* SrMnO3 in C2/c: r2SCAN+U magnetization M 0.00 μB/atom
* MgCuBi in P63mc: r2SCAN meta-GGA ε_1 at 633 nm 19, imaginary relative permittivity (2nk) at 633 nm 27
* triclinic Cs2Mg(H2P2O7)2·2H2O in P-1: r2SCAN shifted to the HSE06 gap long-wavelength refractive index 1.53, optical permittivity ε_opt 2.33, 589 nm refractive index 1.54, zero-frequency electronic birefringence Δn(0) 0.037, birefringence Δn at 589 nm 0.037, Abbe number (ν_d) 85
* rhombohedral intermetallic PrAu3Al7 in R-3c: r2SCAN meta-GGA C11 184 GPa, C12 72.8 GPa, C13 58.0 GPa, C33 247 GPa, C44 83.2 GPa, C14 -1.7 GPa
* rhombohedral zinc manganese oxide ZnMn3O7 in R-3: r2SCAN+U+rVV10 effective hole mass parallel to the ab plane 8.7 m_0, c-axis hole mass m_h,c 5.7 m_0
* triclinic C9H11AlO2S in P-1: r2SCAN+rVV10 C44 5.1 GPa, C55 7.2 GPa, C66 6.3 GPa, C14 -2.7 GPa, C15 0.0 GPa, C16 0.1 GPa
* tetragonal magnesium vanadium cobalt boride Mg2VCo5B2 in P4/mbm: r2SCAN meta-GGA closest Co–B contact distance 2.04 angstrom, closest V–Co contact distance 2.41 angstrom, closest Mg–B contact distance 2.49 angstrom
* tetragonal intermetallic Sr2Au7Sn in P-4m2: r2SCAN meta-GGA imaginary part of the dielectric constant due to interband transitions at 3 eV 6.9, imaginary part of the dielectric constant due to interband transitions at 5 eV 5.9
* cubic Mg6SiO8 in Fm-3m: r2SCAN meta-GGA ⟨V_Bader⟩(Mg) 4.5 Å³, ⟨V_Bader⟩(Si) 2.6 Å³, ⟨V_Bader⟩(O) 14.2 Å³
* rhombohedral potassium lithium gold arsenide KLi2Au2As2 in R-3m: r2SCAN meta-GGA free-carrier plasma energy without interband screening 3.97 eV, minimum unscreened plasma energy over polarizations 0.16 eV, position of the lowest plasmon resonance 12.25 eV, solar absorptivity of the opaque material 59 %, T_lum (film thickness 10 nm) 53 %, hyperbolic bandwidth 0.30 eV
* Hf5TaN6 in C2/m: r2SCAN meta-GGA calculated bandgap 0.00 eV
* Mg3Cu2Zn in P4/mmm: r2SCAN meta-GGA ⟨V_Bader⟩(Mg) 6.0 Å³, ⟨V_Bader⟩(Cu) 25.2 Å³, ⟨V_Bader⟩(Zn) 26.7 Å³
* hexagonal intermetallic YMgAu in P-62m: r2SCAN meta-GGA C11 103 GPa, C12 56.4 GPa, C13 69.3 GPa, C33 92.7 GPa, C44 41.1 GPa
* orthorhombic cesium lithium hafnium sulfide CsLiHfS3 in Cmcm: r2SCAN meta-GGA ⟨V_Bader⟩(Cs) 35.6 Å³, ⟨V_Bader⟩(Li) 3.1 Å³, ⟨V_Bader⟩(Hf) 12.6 Å³, ⟨V_Bader⟩(S) 31.4 Å³
* La3NiPt2Zn3 in P-62m: r2SCAN meta-GGA ε_1 at 633 nm -5.1, imaginary relative permittivity (2nk) at 633 nm 14
* Rh4Ge3P in Pm: r2SCAN meta-GGA plasma frequency ω_p 3.40 eV, √⟨v_F²⟩ 4.98 ×10⁵ m/s, product of resistivity and mean free path 24.0 ×10⁻¹⁶ Ω m², min. plasma freq. 1.70 eV, maximum Drude plasma frequency 5.10 eV, resistivity × MFP along the best axis 11.7 ×10⁻¹⁶ Ω m²
* orthorhombic lithium thallium samarium sulfide LiTlSm2S4 in Cmcm: r2SCAN+rVV10 conduction-band effective mass 0.66 m_0
* monoclinic strontium ytterbium americium oxide Sr2YbAmO6 in P2_1/c: r2SCAN meta-GGA calculated bandgap 0.78 eV
* tetragonal yttrium ruthenium iridium germanide Y2RuIr3Ge4 in P-4m2: r2SCAN meta-GGA EFG V_zz (Y) 1.50 ×10²¹ V/m², yttrium electric field gradient (EFG) asymmetry parameter 0.04, EFG V_zz (Ru) 6.28 ×10²¹ V/m², ruthenium electric field gradient (EFG) asymmetry parameter 0.00, Ru quadrupolar coupling constant C_Q (absolute value) 69.9 MHz, highest Ru NQR frequency 21.0 MHz
* orthorhombic potassium ruthenium oxide K3RuO3 in Cmcm: r2SCAN meta-GGA shear modulus 17.0 GPa, Young's modulus E 43.9 GPa, Poisson coefficient 0.29, ρ 3.20 g/cc, bulk modulus (K) 34.8 GPa, universal anisotropy 0.46
* orthorhombic intermetallic AcMg2Ag in Cmcm: r2SCAN meta-GGA V/N 27.0 Å^3/atom
* triclinic PoS in P1: r2SCAN+rVV10 hole effective mass along a direction 12° from [10−1] 0.15 m_0, hole effective mass at 26 degrees from the crystallographic a direction 0.41 m_0, effective hole mass at 12 degrees from the direction perpendicular to the a–c plane 1.4 m_0
* tetragonal La3Ni4P4O2 in I4/mmm: r2SCAN meta-GGA O quadrupolar coupling constant C_Q (absolute value) 0.847 MHz, highest O NQR frequency 0.254 MHz
* triclinic cesium strontium plutonium oxide Cs2SrPu3O12 in P-1: r2SCAN+U Sr quadrupolar coupling constant C_Q (absolute value) 25.3 MHz, highest Sr NQR frequency 3.98 MHz
* orthorhombic intermetallic FeNiPt2 in Pmmm: HSE06 hybrid DFT calculated bandgap 0.00 eV
* trigonal lithium thallium zirconium bromide LiTlZrBr6 in P-31c: r2SCAN+SOC r2SCAN gap with SOC 2.34 eV
* tetragonal intermetallic La5Cu2Au3Al15 in I4mm: r2SCAN meta-GGA La 5d orbital occupancy per atom 2.3, La 5d-band center vs. E_F (occupied states) -2.14 eV, La 4f orbital occupancy per atom 0.1, La 4f-band center vs. E_F (occupied states) -1.63 eV, Cu 3d orbital occupancy per atom 9.7, Cu 3d-band center vs. E_F (occupied states) -3.58 eV
* tetragonal calcium tin nitride Ca3Sn2N2 in I4/mmm: r2SCAN meta-GGA Sn 5s orbital occupancy per atom 1.5, Sn 5s-band center vs. E_F (occupied states) -7.14 eV, Sn 5p orbital occupancy per atom 2.8, Sn 5p-band center vs. E_F (occupied states) -2.62 eV, N 2p orbital occupancy per atom 4.6, N 2p-band center vs. E_F (occupied states) -2.41 eV
* trigonal lithium silver hafnium chloride LiAgHfCl6 in P-31c: r2SCAN meta-GGA effective hole mass parallel to the ab plane 2.0 m_0, c-axis hole mass m_h,c 1.7 m_0
* trigonal zirconium oxide Zr2O in P312: r2SCAN meta-GGA C11 258 GPa, C12 121 GPa, C13 107 GPa, C33 288 GPa, C44 103 GPa, C15 -15.2 GPa
* tetragonal intermetallic Hf2MnZn in P4/mmm: r2SCAN meta-GGA shear modulus 69.4 GPa, Young's modulus E 179 GPa, Poisson coefficient 0.29, ρ 11.8 g/cc, bulk modulus (K) 142 GPa, universal anisotropy 0.16
* tetragonal Li4CuV5O15Cl in P4: r2SCAN+U Cu quadrupolar coupling constant C_Q (absolute value) 115 MHz, highest Cu NQR frequency 57.5 MHz, EFG V_zz (Cl) 6.03 ×10²¹ V/m², chlorine electric field gradient (EFG) asymmetry parameter 0.00, Cl quadrupolar coupling constant C_Q (absolute value) 11.9 MHz, highest Cl NQR frequency 5.96 MHz